Computed values

When HfIn₂Tl in No. 119 is calculated with r2SCAN meta-GGA, the density of states within about 0.2 eV of the Fermi level is 0.332 states/eV per atom and the mean Fermi velocity is 7.391 10⁵ m/s.
We ran GGA-PBEsol on Hf₃MoIr₂ in No. 65 and found that its formation energy is -0.71 eV per atom.
We ran HSE06 hybrid DFT on Sr2Ag2PAs in P-6m2 (at 2 GPa) and found that its volume is 23.4 Å³ per atom.
We ran DFT-LDA on Ruddlesden-Popper barium orthostannate in No. 139 (under +3% shear between [001] and [100]) and found that its lowest optical phonon at the zone centre (negative if imaginary) is 95.32 cm⁻¹.